First-principles data

compound	system	functional	remark	TS energy shift, covered minus clean surface, gas-referenced [eV]
MoCl<sub>5</sub>* → MoCl<sub>4</sub>* + Cl* on Mo(110) already carrying 10.7 × 10¹⁴ H adatoms/cm²	1.12 nm² surface supercell	rev-vdW-DF2	this method missed its lab check on clean surfaces' barriers; the saddle has no imaginary mode on a rigid slab; the layer rearranges into a higher form than its reference, and a lower one may exist; the clean surface's value is doubtful	1.59